{"compound": "In solute at the Σ3 (112)[11̄0] STGB in fcc Rh", "system": "preferred segregation site, areal solute density 1/0.71 nm⁻²", "method": "DFT-r2SCAN", "solute-to-nearest-Rh distance for the In solute [Å]": 2.67, "q_Bader of the In solute [e]": 0.81, "Voronoi cell volume of the In solute [Å3]": 16.0}